CdZnOF₂ (Cc, #9) by the Bethe-Salpeter equation (on r²SCAN's bands) → energy of the first bright exciton relative to the lowest singlet exciton 0.000 meV
Cs₂BaHg₂F₄ (C2/m, #12) by the Bethe-Salpeter equation (on r²SCAN's bands) → energy of the first bright exciton relative to the lowest singlet exciton 0.000 meV, energy of the first non-dark singlet exciton relative to the lowest singlet 0.000 meV